r2SCAN+rVV10 predicts that trigonal NbZr2S6 (space group P-3m1) (at 3 gigapascals) has a volume of 20 Å³ per atom.
PET-OMat-S (machine-learned potential) gives monoclinic PtNi3Ge4 (space group Pm) (under biaxial strain of -0.5% in the (100) plane) a volume of 14 Å³ per atom.